Simulation summary

Q: What does r2SCAN+U+rVV10 and HSE06 give for Rb2MnBr4 (space group I4/mmm)?
A: The static relative permittivity is 8.

Task: estimate the r2SCAN and r2SCAN+rVV10 result for rhombohedral InSbTe3 (space group R3m).
Answer: static relative permittivity 72

Q: What does r2SCAN and r2SCAN+rVV10 give for orthorhombic barium orthothiosilicate (space group Pnma)?
A: The static relative permittivity is 15.

Task: estimate the r2SCAN and r2SCAN+rVV10 result for monoclinic silicon monoarsenide.
Answer: static relative permittivity 10

Q: What does r²SCAN give for orthorhombic BiCu3S3 (space group P212121)?
A: The static relative permittivity is 14.

Q: What does r²SCAN give for tetragonal La2Cu2O2TeSe (space group P4mm)?
A: The static relative permittivity is 20.

Q: What does r²SCAN give for trigonal LuCuS2 (space group P3m1)?
A: The static relative permittivity is 14.

Task: estimate the r2SCAN and r2SCAN+rVV10 result for niobium trisulphide-I (space group P-1).
Answer: static relative permittivity 10